Computed values

an independent-particle absorption spectrum (r²SCAN, shifted to HSE06's gap) run on ZrRb4Te4 [P42/nmc, no. 137], gap: HSE06, wavelength: 589, thickness: 500 finished: calculated offset of the absorption edge above E_g = 0.09 eV, index of refraction at 589 nm = 2.26, 589 nm birefringence = 0.035
the study of a defect (r²SCAN+rVV10, against HSE06's band edges) run on GaAgTeS [Cc, no. 9], Si-on-S substitution finished: ΔH_f of the defect at E_F = E_VBM + E_g/2 in its most favorable growth limit = 2.53 eV
r2SCAN run on NiMn2 [Immm, no. 71] finished: mass density = 7.14 g/cm³, E_compound − E_competing phases = 2 meV per atom, crystal binding energy relative to isolated atoms = 3.90 eV/atom, D(E_F) = 0.53 per eV per atom
r2SCAN run on NaTiTaSi2O12S [Cc, no. 9] finished: volume = 13.5 Å³/atom